First-principles data

When an O atom (bonded to 1 In, 1 Ga and 1 Zn; 3.18 Å from the defect) at interstitial H (charge +1; as a hydroxyl; nearest metals Ga at 2.4 Å, In at 2.7 Å, Ga at 3.3 Å, Zn at 3.5 Å and Ga at 3.7 Å) in low-density a-InGaZnO4 (ρ = 4.75 g/cm³) is calculated with r2SCAN meta-GGA (remark: such values missed their lab check; a learned potential made the glass; the sign means little, as η is near 1), the oxygen-17 quadrupolar coupling C_Q is -5.35 MHz and the EFG tensor asymmetry is 0.93.